Calculated properties

Crystal	Symmetry	Method	Remark	Result
trigonal BaSrZn2Si2	P-3m1, trigonal	r²SCAN	-	11 component of the elastic stiffness tensor in Voigt notation 117 GPa; 12 component of the elastic stiffness tensor in Voigt notation 18.7 GPa; 13 component of the elastic stiffness tensor in Voigt notation 29.7 GPa; 33 component of the elastic stiffness tensor in Voigt notation 78.6 GPa; 44 component of the elastic stiffness tensor in Voigt notation 35.8 GPa; 14 component of the elastic stiffness tensor in Voigt notation 2.9 GPa
orthorhombic Ca2Ag4Al5	Fmmm, orthorhombic	r²SCAN	-	44 component of the elastic stiffness tensor in Voigt notation 20.7 GPa; 55 component of the elastic stiffness tensor in Voigt notation 57.4 GPa; 66 component of the elastic stiffness tensor in Voigt notation 40.6 GPa
InPSe3S	P1	r2SCAN+rVV10	-	11 component of the elastic stiffness tensor in Voigt notation 42.9 GPa; 12 component of the elastic stiffness tensor in Voigt notation 8.8 GPa; 13 component of the elastic stiffness tensor in Voigt notation 23.5 GPa; 22 component of the elastic stiffness tensor in Voigt notation 37.2 GPa; 23 component of the elastic stiffness tensor in Voigt notation 22.3 GPa; 33 component of the elastic stiffness tensor in Voigt notation 35.5 GPa
SrAuZn2Si	I4mm	r²SCAN	-	11 component of the elastic stiffness tensor in Voigt notation 140 GPa; 12 component of the elastic stiffness tensor in Voigt notation 29.1 GPa; 13 component of the elastic stiffness tensor in Voigt notation 58.3 GPa; 33 component of the elastic stiffness tensor in Voigt notation 128 GPa; 44 component of the elastic stiffness tensor in Voigt notation 41.5 GPa; 66 component of the elastic stiffness tensor in Voigt notation 31.3 GPa
tetragonal LaFeGe3	I4mm, tetragonal	r²SCAN	-	11 component of the elastic stiffness tensor in Voigt notation 162 GPa; 12 component of the elastic stiffness tensor in Voigt notation 41.8 GPa; 13 component of the elastic stiffness tensor in Voigt notation 52.0 GPa; 33 component of the elastic stiffness tensor in Voigt notation 147 GPa; 44 component of the elastic stiffness tensor in Voigt notation 45.9 GPa; 66 component of the elastic stiffness tensor in Voigt notation 59.7 GPa
monoclinic Sr2SiO4	P2_1/m, monoclinic	r²SCAN	-	44 component of the elastic stiffness tensor in Voigt notation 28.8 GPa; 55 component of the elastic stiffness tensor in Voigt notation 44.5 GPa; 66 component of the elastic stiffness tensor in Voigt notation 19.5 GPa; 15 component of the elastic stiffness tensor in Voigt notation -31.6 GPa; 25 component of the elastic stiffness tensor in Voigt notation -1.2 GPa; 35 component of the elastic stiffness tensor in Voigt notation -16.8 GPa
cubic ordered In0.75Al0.25Sb	P-43m, cubic	r2SCAN+rVV10	-	11 component of the elastic stiffness tensor in Voigt notation 70.4 GPa; 12 component of the elastic stiffness tensor in Voigt notation 37.7 GPa; 44 component of the elastic stiffness tensor in Voigt notation 32.0 GPa
MgV4O10	P-1	r2SCAN+U	-	24 component of the elastic stiffness tensor in Voigt notation 5.2 GPa; 25 component of the elastic stiffness tensor in Voigt notation 4.3 GPa; 26 component of the elastic stiffness tensor in Voigt notation -5.7 GPa; 34 component of the elastic stiffness tensor in Voigt notation -0.4 GPa; 35 component of the elastic stiffness tensor in Voigt notation 11.3 GPa; 36 component of the elastic stiffness tensor in Voigt notation 16.1 GPa
Mg2CdZnS4	I-42m	r²SCAN	-	11 component of the elastic stiffness tensor in Voigt notation 82.6 GPa; 12 component of the elastic stiffness tensor in Voigt notation 56.1 GPa; 13 component of the elastic stiffness tensor in Voigt notation 55.3 GPa; 33 component of the elastic stiffness tensor in Voigt notation 78.4 GPa; 44 component of the elastic stiffness tensor in Voigt notation 33.1 GPa; 66 component of the elastic stiffness tensor in Voigt notation 33.5 GPa
monoclinic SI2O6	C2/c, monoclinic	r2SCAN+rVV10	-	46 component of the elastic stiffness tensor in Voigt notation -2.3 GPa
monoclinic Ba2La2Ge4O13	C2/c, monoclinic	r²SCAN	-	46 component of the elastic stiffness tensor in Voigt notation -2.7 GPa
monoclinic Ni2PtTe6	C2/m, monoclinic	r2SCAN+rVV10	-	44 component of the elastic stiffness tensor in Voigt notation 54.9 GPa; 55 component of the elastic stiffness tensor in Voigt notation 37.3 GPa; 66 component of the elastic stiffness tensor in Voigt notation 19.4 GPa; 15 component of the elastic stiffness tensor in Voigt notation 22.6 GPa; 25 component of the elastic stiffness tensor in Voigt notation 3.2 GPa; 35 component of the elastic stiffness tensor in Voigt notation 25.7 GPa
tetragonal Na5GdMo4O16	I4_1/a, tetragonal	r²SCAN	-	16 component of the elastic stiffness tensor in Voigt notation -6.6 GPa
Tm(NO3)3	P21/c	r2SCAN+rVV10	-	46 component of the elastic stiffness tensor in Voigt notation -0.2 GPa
orthorhombic ZnFeO(BO3)	Pmc2_1, orthorhombic	r2SCAN+U	-	11 component of the elastic stiffness tensor in Voigt notation 229 GPa; 12 component of the elastic stiffness tensor in Voigt notation 117 GPa; 13 component of the elastic stiffness tensor in Voigt notation 100 GPa; 22 component of the elastic stiffness tensor in Voigt notation 343 GPa; 23 component of the elastic stiffness tensor in Voigt notation 132 GPa; 33 component of the elastic stiffness tensor in Voigt notation 299 GPa
hexagonal Mg14ZnAl	P-6m2, hexagonal	r²SCAN	-	11 component of the elastic stiffness tensor in Voigt notation 76.0 GPa; 12 component of the elastic stiffness tensor in Voigt notation 30.0 GPa; 13 component of the elastic stiffness tensor in Voigt notation 22.9 GPa; 33 component of the elastic stiffness tensor in Voigt notation 83.6 GPa; 44 component of the elastic stiffness tensor in Voigt notation 20.3 GPa
orthorhombic Ca2CuAu	Amm2, orthorhombic	r²SCAN	-	44 component of the elastic stiffness tensor in Voigt notation 23.8 GPa; 55 component of the elastic stiffness tensor in Voigt notation 26.6 GPa; 66 component of the elastic stiffness tensor in Voigt notation 23.9 GPa
orthorhombic Y3Sc2Al3	Immm, orthorhombic	r²SCAN	-	11 component of the elastic stiffness tensor in Voigt notation 91.6 GPa; 12 component of the elastic stiffness tensor in Voigt notation 51.1 GPa; 13 component of the elastic stiffness tensor in Voigt notation 47.5 GPa; 22 component of the elastic stiffness tensor in Voigt notation 140 GPa; 23 component of the elastic stiffness tensor in Voigt notation 3.1 GPa; 33 component of the elastic stiffness tensor in Voigt notation 139 GPa
triclinic Y11Nb3O24	P1, triclinic	r²SCAN	-	44 component of the elastic stiffness tensor in Voigt notation 64.2 GPa; 55 component of the elastic stiffness tensor in Voigt notation 72.5 GPa; 66 component of the elastic stiffness tensor in Voigt notation 77.6 GPa; 14 component of the elastic stiffness tensor in Voigt notation -4.9 GPa; 15 component of the elastic stiffness tensor in Voigt notation 2.0 GPa; 16 component of the elastic stiffness tensor in Voigt notation 5.8 GPa
MgNi2IrO6	R3	r2SCAN+U	-	11 component of the elastic stiffness tensor in Voigt notation 286 GPa; 12 component of the elastic stiffness tensor in Voigt notation 127 GPa; 13 component of the elastic stiffness tensor in Voigt notation 112 GPa; 33 component of the elastic stiffness tensor in Voigt notation 260 GPa; 44 component of the elastic stiffness tensor in Voigt notation 89.3 GPa; 14 component of the elastic stiffness tensor in Voigt notation 6.0 GPa
orthorhombic Sc6Rh5	Immm, orthorhombic	r²SCAN	-	44 component of the elastic stiffness tensor in Voigt notation 34.7 GPa; 55 component of the elastic stiffness tensor in Voigt notation 65.0 GPa; 66 component of the elastic stiffness tensor in Voigt notation 37.2 GPa
AsP3	Cm	r2SCAN+rVV10	-	46 component of the elastic stiffness tensor in Voigt notation -27.6 GPa
orthorhombic Mg2NbIr3	Cmmm, orthorhombic	r²SCAN	-	44 component of the elastic stiffness tensor in Voigt notation 114 GPa; 55 component of the elastic stiffness tensor in Voigt notation 114 GPa; 66 component of the elastic stiffness tensor in Voigt notation 51.3 GPa
rhombohedral BiMoF6	R-3, rhombohedral	r2SCAN+U	-	15 component of the elastic stiffness tensor in Voigt notation -3.9 GPa
Sr2Rh2Si	C2/c	r²SCAN	-	44 component of the elastic stiffness tensor in Voigt notation 26.4 GPa; 55 component of the elastic stiffness tensor in Voigt notation 30.8 GPa; 66 component of the elastic stiffness tensor in Voigt notation 17.9 GPa; 15 component of the elastic stiffness tensor in Voigt notation -9.4 GPa; 25 component of the elastic stiffness tensor in Voigt notation 5.0 GPa; 35 component of the elastic stiffness tensor in Voigt notation -4.7 GPa
CaLa3Fe4O12	Pm	r2SCAN+U	-	11 component of the elastic stiffness tensor in Voigt notation 295 GPa; 12 component of the elastic stiffness tensor in Voigt notation 142 GPa; 13 component of the elastic stiffness tensor in Voigt notation 118 GPa; 22 component of the elastic stiffness tensor in Voigt notation 261 GPa; 23 component of the elastic stiffness tensor in Voigt notation 118 GPa; 33 component of the elastic stiffness tensor in Voigt notation 255 GPa
monoclinic YZnGa3	C2, monoclinic	r²SCAN	elastically unstable	11 component of the elastic stiffness tensor in Voigt notation 129 GPa; 12 component of the elastic stiffness tensor in Voigt notation 45.0 GPa; 13 component of the elastic stiffness tensor in Voigt notation 62.3 GPa; 22 component of the elastic stiffness tensor in Voigt notation 130 GPa; 23 component of the elastic stiffness tensor in Voigt notation 64.4 GPa; 33 component of the elastic stiffness tensor in Voigt notation 139 GPa
Sc3AsSe2	C2/m	r²SCAN	-	11 component of the elastic stiffness tensor in Voigt notation 154 GPa; 12 component of the elastic stiffness tensor in Voigt notation 46.3 GPa; 13 component of the elastic stiffness tensor in Voigt notation 59.1 GPa; 22 component of the elastic stiffness tensor in Voigt notation 154 GPa; 23 component of the elastic stiffness tensor in Voigt notation 60.1 GPa; 33 component of the elastic stiffness tensor in Voigt notation 137 GPa
monoclinic Sr2Cu2S3	C2/m, monoclinic	r²SCAN	-	11 component of the elastic stiffness tensor in Voigt notation 98.2 GPa; 12 component of the elastic stiffness tensor in Voigt notation 14.8 GPa; 13 component of the elastic stiffness tensor in Voigt notation 47.6 GPa; 22 component of the elastic stiffness tensor in Voigt notation 136 GPa; 23 component of the elastic stiffness tensor in Voigt notation 60.0 GPa; 33 component of the elastic stiffness tensor in Voigt notation 104 GPa
rhombohedral Ca3Bi2Te6	R-3m, rhombohedral	r2SCAN+rVV10	-	11 component of the elastic stiffness tensor in Voigt notation 71.5 GPa; 12 component of the elastic stiffness tensor in Voigt notation 19.3 GPa; 13 component of the elastic stiffness tensor in Voigt notation 21.6 GPa; 33 component of the elastic stiffness tensor in Voigt notation 43.4 GPa; 44 component of the elastic stiffness tensor in Voigt notation 24.9 GPa; 14 component of the elastic stiffness tensor in Voigt notation -10.4 GPa
Ca5(PO4)3Cl	P63/m	r²SCAN	-	11 component of the elastic stiffness tensor in Voigt notation 120 GPa; 12 component of the elastic stiffness tensor in Voigt notation 29.2 GPa; 13 component of the elastic stiffness tensor in Voigt notation 67.0 GPa; 33 component of the elastic stiffness tensor in Voigt notation 182 GPa; 44 component of the elastic stiffness tensor in Voigt notation 44.3 GPa
C11H10N2O	Cc	r2SCAN+rVV10	-	44 component of the elastic stiffness tensor in Voigt notation 4.0 GPa; 55 component of the elastic stiffness tensor in Voigt notation 3.1 GPa; 66 component of the elastic stiffness tensor in Voigt notation 11.6 GPa; 15 component of the elastic stiffness tensor in Voigt notation -3.2 GPa; 25 component of the elastic stiffness tensor in Voigt notation -1.0 GPa; 35 component of the elastic stiffness tensor in Voigt notation 0.0 GPa